Calculated properties

Ni3TeO6 in R3, Li_Ni (site 3 of 3), on 1 of 12 sublattice sites; DFT (PBE); net spin moment of the cell 7 μB; largest spin moment on one atom 1.523 μB